DFT results

According to r2SCAN meta-GGA, an In atom (bonded to 6 O; to 5 O without the defect; 3.78 Å from the defect) at an O vacancy with one H 2.5 Å away (charge -1; as H on metal; the missing O was bonded to 3 In; the metals nearest to the vacant site are In at 1.9 Å, In at 2.2 Å, In at 2.4 Å, In at 2.5 Å and Ga at 3.6 Å) in amorphous 5:1:6 indium-gallium-zinc oxide (remark: such values missed their lab check, which had only other elements; a learned potential made the glass; it may ionize in a larger cell; metals trap two of the electrons, and in HSE06 such forms are almost never as stable as charge +1; includes a lasting rearrangement of the glass) has a C_Q(¹¹⁵In) of -125 MHz and an electric-field-gradient (EFG) asymmetry η of 0.86.